{"compound": "FePtNi", "system": "(100) surface slab, ~8 Å thick, indexed on the ordered crystal's axes, outermost Fe replaced by Mn", "method": "PBEsol", "nearest-neighbor distance averaged over all atoms [angstrom]": 2.527, "distance between the outermost atomic planes [angstrom]": 6.409, "minimum distance d_min from a substitution site to any atom in the rest of the slab [angstrom]": 2.512}
{"compound": "monoclinic FeNi₄Al", "space_group": "C2/m", "method": "PBEsol", "a-axis lattice constant [angstrom]": 8.291, "lattice constant b [angstrom]": 2.555, "unit cell dimension c [angstrom]": 6.759, "calculated density [g/cm^3]": 8.062, "nearest-neighbor distance averaged over all atoms [angstrom]": 2.451, "cell angle beta (conventional cell) [deg]": 114.0}
{"compound": "orthorhombic La₂Rh₅B₄", "space_group": "Fmmm", "method": "WC", "remark": "doubtful: it includes the strain energy of another functional's geometry", "E_form [eV atom⁻¹]": -0.71}
{"compound": "YTaN2O", "space_group": "Pnma", "system": "(110) surface, 9.2 Å film", "method": "r2SCAN+rVV10", "IP [eV]": 5.60}